Sn3SiC in Ima2, at 1 GPa by PET-OMat-S (machine-learned potential) → V/N 21 A^3/atom
PbSc3O in Pm-3m, #221 by PBEsol → lowest zone-centre optic mode frequency (negative when imaginary) 133.2 1/cm
ZrNb3CrN5 in Imm2 by PBEsol → ΔHf -1.2 eV per atom
Ir2Ru4Ti3Hf3 in P4/mmm, #123 by SevenNet-l3i5 (machine-learned potential) (remark: without LO-TO splitting) → highest phonon wavenumber at q = 0 (without LO–TO splitting) 232 1/cm
Mn2B in I4/mcm, at 8 GPa by r2SCAN → calculated energy band gap 0.0 eV [observed: Mn2B (phase not stated) at ambient pressure: band gap 0 eV (a metal, no gap)]
Hg2Cd3Se2Te3 in Cm, #8, -0.8% biaxial strain in the (001) plane by r2SCAN → a-axis length 7.789 Å, lattice constant b 4.497 Å, unit cell dimension c 18.76 Å, crystallographic density Dx 6.529 g/cc, mean nearest-neighbour distance 2.737 Å, shortest bond length from Cd to its first coordination sphere 2.652 Å
TaNbVWTe8 in Cm by r²SCAN+rVV10 → a-axis length 28.67 Å, lattice constant b 3.651 Å, unit cell dimension c 6.304 Å, crystallographic density Dx 7.890 g/cc, mean nearest-neighbour distance 2.741 Å, lattice parameter β (conventional cell) 102.6 °
FeMg4STe4 in I-4, #82 by r2SCAN → ΔHf -0.9 eV per atom
C13H10N4O5 in C2, #5, at 0.5 GPa by HSE06+D3(BJ) → calculated energy band gap 2.8 eV
SnSb2O6 in P-31m by mBJ → hole effective mass (harmonic mean over directions) 0.647 m0
Hg2SiS4 in I-42m, #121 by PBEsol → lowest zone-centre optic mode frequency (negative when imaginary) 32.41 1/cm, mean high-frequency relative permittivity 7.261, isotropically averaged refractive index n(λ → ∞) 2.695
Ag2CoAl3 in P4/mmm by r2SCAN → magnetization M 0.1 μ_B/atom
TaPt7 in Fm-3m by PET-MAD-S 1.6 (machine-learned potential) → Hill-averaged shear modulus GH 97.79 GPa, Hill-averaged Young's modulus 257.9 GPa, elastic stiffness c11 342.1 GPa, elastic stiffness c12 184.7 GPa, elastic stiffness c44 113.1 GPa, isotropic Poisson ratio (VRH) 0.319
scheelite-type samarium arsenate, +1.6% biaxial strain in the (001) plane by r²SCAN-L → magnetization M 0.8 μ_B/atom
TlCdZnAgS4 in Aem2, #39 by r2SCAN → ΔHf -0.5 eV per atom
Mo2PbSrO8 in I-4, #82, +0.8% uniaxial strain along [001] by OFR2 → V/N 15 A^3/atom
Ni2ZrSi2 in I4/mmm, #139 by LDA → DOS near EF (about ±0.2 eV) 0.584 states/eV per atom
Ga6Sr in Pm-3m, #221 by r2SCAN → V/N 29 A^3/atom
Zn3STe2 in P1 by PET-OMat-S (machine-learned potential) → Hill-averaged shear modulus GH 26.38 GPa, Hill-averaged Young's modulus 67.63 GPa, highest zone-center phonon frequency of the computed cell 279.6 1/cm, ΔE relative to the C222 configuration -5.497 meV atom⁻¹, isotropic Poisson ratio (VRH) 0.282, vL (polycrystal) 3.919 km/s
Ba2I3Br in P-3m1, #164 by SCAN0 → calculated energy band gap 4.7 eV
VFeSc2O6 in R3, #146, -0.8% biaxial strain in the (0001) plane by PBEsol (remark: doubtful) → V/N 10 A^3/atom
TaSeS in R3m, #160, R3m order with 30% unlike pairs by MACE-MPA-0 (machine-learned potential) (remark: doubtful: it includes the strain energy of another functional's geometry) → energy per atom referenced to the R3m-ordered phase with 15% unlike pairs 1.427 meV atom⁻¹
Sc4CPb2 in I4/mmm, #139 by r2SCAN → ΔHf -0.8 eV per atom
Ni2Fe3 in P4/mmm, #123 by rev-vdW-DF2 → DOS near EF (about ±0.2 eV) 0.739 states/eV per atom, spin polarization near the Fermi level -8.51 %, maximum site-projected spin moment 2.437 μB [observed: Fe0.6Ni0.4 (alloy, Fm-3m): ordered moment 2.44 μB (polycrystal, for Fe, 298 K, disordered, neutron scattering)]